formula; space group; case; theory; calculated minimum direct band gap [eV]
Sc4GaN5; C2/m; -; r2SCAN meta-GGA; 1.681
GeSb₂SeTe₃; -; two-dimensional (2D) nanosheet; PBE0@PBE; 1.544
WMoSe2Te2; Imm2; -; GGA-PBE; 0.900
H2S; P42nm; -; rev-vdW-DF2; 4.390